Q: What does r2SCAN give for BaCu8Zn4 (I4/mmm)?
A: The quadrupole coupling size (Zn) is 11.6 MHz and the highest NQR line (Zn) is 3.32 MHz.